When interstitial Ar in clausthalite (lead selenide) is calculated with HSE06 hybrid DFT (remark: a lower state may be missing; this method missed its lab check), the only stable charge state q is 0.00 e.

We ran r2SCAN meta-GGA on AlAs (F-43m) with Cd on 3.12% of the Al sites (6.8×10²⁰ cm⁻³) (periodic array of neutral dopants, at the undoped r2SCAN lattice) (remark: the same calculation in HSE06 missed its lab check) and found that its change in conductivity effective mass on including SOC (pristine host, rigid-band model, same hole density) is 25 %.

When α-Ga2O3 (R-3c) with Ge on 6.25% of the Ga sites (2.6×10²¹ cm⁻³) (periodic array of neutral dopants, at the undoped r2SCAN lattice, no spin-orbit coupling) is calculated with HSE06 on r2SCAN geometries (remark: not checked against measurements), the band velocity renormalization v/v_undoped at the Fermi surface (corrected for Brillouin-zone folding) is 1.05, the fraction of spectral weight remaining in the unfolded band at the Fermi surface (FS) is 85 %, the site-projected band weight on Ge (Fermi surface) is 14 % and the band weight on replaced host atom (undoped, at FS) is 3.2 %.

We ran r2SCAN-D4//ωB97X-D3(BJ) on the abstraction Ga(C2H5)3(g) + F(g) → Ga(CH3CH)(C2H5)2(g) + HF(g) (remark: the same calculation in ωB97M-V missed its lab check on activation energies; the saddle lies below the separated products) and found that its activation enthalpy at 298 K relative to the separated reactants on the doublet surface is -217.4 kJ mol⁻¹.

We ran r2SCAN meta-GGA on Al2O3/Si(001) interface with a nearby oxygen vacancy (6.7 Å into the amorphous Al2O3 from interface 1, the upper (001) face of Si against Al2O3, total charge 0, reaction: the O vacancy + H2 → 2 H on its cations) (remark: one path at one site in one model; the reactants have a lower arrangement; only H's modes are counted; not checked against measurements) and found that its zero-point energy contribution to the forward reaction barrier for hydrogen (¹H) is -0.059 eV, its zero-point energy correction to the forward activation energy, with deuterium is -0.042 eV, its zero-point energy correction to the reverse barrier for hydrogen is -0.061 eV, its ZPE(transition state) − ZPE(final state) for deuterium is -0.043 eV, its ZPE(final state) − ZPE(initial state), H isotope is 0.002 eV and its reaction ZPE change, products minus reactants, with D is 0.001 eV.

When SiMe3(OMe) adsorbed on bare monoclinic ZrO2(-111) (coverage 0.75 per nm², reacted: split into SiC3H9 (on O) and CH3O (on Zr), 1 Si-O bond opened) is calculated with rev-vdW-DF2//r2SCAN+rVV10 (remark: not checked against measurements; other products may be lower), the energy of reactive adsorption from the gas phase, negative for exothermic adsorption is -1.95 eV.

When a defect pair of an Al-for-Ga substitution and a Mn-for-Ga substitution in wurtzite gallium nitride (P63mc) (charge -1, spin 5/2, about C1 symmetry, nucleus: Mn with 4 N at 2.07 to 2.08 Å, part of the defect and with the most spin) is calculated with PBEsol on HSE06 geometries (remark: transition-metal guests' couplings missed their lab check; the orbital term is left out, and may be large), the ⁵⁵Mn isotropic hyperfine coupling constant is -86.1 MHz and the uniaxial hyperfine parameter b of manganese-55 (defined by A∥ = a + 2b) is 0.42 MHz.

We ran optB88-vdW//rev-vdW-DF2 on the reaction TiCpCl3* → TiCl3* + (Cp)* on Al-terminated γ-TiAl(110) precovered with 7.3 Cl per nm² (1.37 nm² cell) (remark: the same calculation in rev-vdW-DF2 missed its lab check on clean surfaces' barriers; the surface itself rearranges; the layer rearranges into a lower form than its reference; the program warned about an electronic state; counts from the reactant's rearranged layer; the search may have missed a lower arrangement of the layer; may include a further rebuilding of the surface; the layer is metastable; a lower path may have been missed; only an estimate, as no saddle converged) and found that its forward activation barrier from the adsorbed reactant is 2.58 eV.

We ran DFT (PBEsol) on Sn_Co substitution at the Σ11 (113)[1-10] STGB in CaF2-type CoSi2 (1.07 solute atoms per nm²) (remark: not checked against measurements) and found that its segregation energy from the same sort of site in bulk CoSi2 (negative if bound) at the most stable site is -0.80 eV.

When cubic barium fluoride (Fm-3m) (fluorite-type structure, in tension along [100], other stresses relaxed) is calculated with HSE06 on r2SCAN geometries (remark: past the first instability in r2SCAN; on a coarse k-mesh that may miss the band edges), the energy gap Eg at the strain of maximum r2SCAN stress is 4.07 eV.

We ran PBEsol on r2SCAN geometries on interstitial Na in cubic ruthenium monosilicide (Pm-3m) (remark: not checked against measurements; it pushes an atom of Si off its site) and found that its solution energy of Na relative to bulk Na is 7.83 eV.

When an In atom (bonded to 6 O; 3.59 Å from the defect) at interstitial H (charge -1; as H on metal; nearest metals In at 1.8 Å, In at 2.1 Å, Zn at 3.0 Å, In at 3.1 Å and In at 3.4 Å) in amorphous In-Ga-Zn oxide (In:Ga:Zn = 4:1:1) is calculated with r2SCAN meta-GGA (remark: not checked against measurements; a learned potential made the glass; usually not the lowest form at this charge; without the cell's charged background, about 0.2 eV higher per unit of positive charge; with the core hole its sign may differ), the ΔEB(In 1s, initial state) with respect to the pristine-film In average is -0.25 eV and the initial-state chemical shift of the In 1s XPS binding energy from the same atom's defect-free value is -0.01 eV.

We ran r2SCAN ΔSCF on r2SCAN+rVV10 geometries on a C atom (in CH2O; bonded to H and O, and to 3 Ta of the surface) of reacted HCOOH (split into CH2O (on Ta) and O (on Ta)) on bare θ-TaN(0001), ending in Ta (coverage 1.12 per nm²) (remark: not checked against measurements; the surface is metastable, as it has a lower form; other products may be lower) and found that its ΔBE(C 1s) vs. C bonded to H and 2 O in HCOOH(g) (adsorbate-free surface work function added) is -6.19 eV, its initial-state part of the C 1s shift (relative to C bonded to H and 2 O in gaseous HCOOH, after adding the adsorbate-free surface's work function) is -1.24 eV and its final-state (screening) part of the C 1s shift (relative to C bonded to H and 2 O in gaseous HCOOH, after adding the adsorbate-free surface's work function) is -4.95 eV.

When the etch step *AlF + *O + HF(g) + HF(g) → *AlF-F + *O-H + HF(g) (HF splitting its H-F bond over AlF and O, with a second HF as the proton's relay) on amorphous Al2O3 with a surface F coverage of 7.2 nm⁻² (at a site with one Al that starts bonded to F at 1.78, O at 1.80, O at 1.88, O at 1.88 and O at 1.88 Å, 1.11 nm² cell) is calculated with RPBE//r2SCAN+rVV10 (remark: not checked against measurements; a higher saddle may lie on the way; a lower path may exist; one patch of a glass that a learned potential made; one site of one small amorphous model; the surface is metastable, as it has a lower form), the E(TS) − E(adsorbed reactants) is 0.67 eV, the TS energy relative to isolated reactants is -0.70 eV and the reverse barrier height measured from the adsorbed product state is 0.51 eV.

We ran RPBE-D3(0) on r2SCAN+rVV10 geometries on one N2 molecule on free-standing monolayer 1H-MoS2 with a vacancy of one Mo and three of its S neighbours (cut from the upper face) (remark: r2SCAN+rVV10 missed its lab check on the few such cases measured; the defect has reconstructed, with an atom moved to another site) and found that its signed depth of the upper-side physisorption well (negative if bound) is -0.142 eV.

We ran LC-ωPBE-D3(BJ)/SMD//B3LYP-D4 on the aqueous cleavage of the Cd-S bond of Cd(OH)(H2O)2-SH (a cluster model of CdS) by H3PO4 (3 further explicit waters, etchant at 1 mol/L, an alternative to the lowest path found, a path on which the metal first binds the new group) (remark: this method missed its lab check; the metal has fewer neighbors than in many solids, so may react far more easily than its film; the metal may hold too few waters; ωB97M-V's barriers on metals are below measured ones) and found that its overall free-energy barrier ΔG‡ (25 °C, largest climb from the reactants or any earlier minimum) is 49.7 kJ mol⁻¹.